compound	symmetry	system	method	remark	result
Lu3PBi2	P-3m1, No. 164	lattice fixed to that of Y3PBi2	PBEsol	-	DOS near EF (about ±0.2 eV) 0.249 states/eV per atom
MgCd2HgTe4	P3m1	P3m1 order with 40% unlike pairs	BEEF-vdW	-	total energy minus that of the P3m1 configuration in which 20% of pairs are unlike -0.966 meV per atom
BaLaTi2N5	P4/mmm, No. 123	-	r2SCAN	-	C33 237.3 GPa; C44 78.54 GPa; Poisson's ratio νH in the Hill approximation 0.319; longitudinal wave speed cL in a polycrystal 6.524 km s⁻¹; vt (polycrystal) 3.361 km s⁻¹; elastic Debye temperature θD 461.7 K
C22H12Te4	P-1, No. 2	-	rVV10	-	E_f 0.10 eV atom⁻¹
MgTi2O4	Cmcm, No. 63	-	PET-OMat-S (machine-learned potential)	-	atomic volume 10.0 Å³/atom
Hf3Ir5	Pbam	-	PET-OMAD-S (machine-learned potential)	-	Hill-averaged shear modulus GH 106.4 GPa; Hill-averaged Young's modulus 278.3 GPa; Poisson's ratio νH in the Hill approximation 0.308; longitudinal wave speed cL in a polycrystal 4.449 km s⁻¹; vt (polycrystal) 2.346 km s⁻¹; elastic Debye temperature θD 309.5 K
WCr3P6Sb2	Cm	-	WC	doubtful: the average over energy may be far from the value at the Fermi level itself, and can even change the other way	DOS near EF (about ±0.4 eV) 0.373 states/eV per atom
TaP (tantalum phosphide)	I41md, No. 109	+2% [001] uniaxial strain	LDA	-	atomic volume 15.3 Å³/atom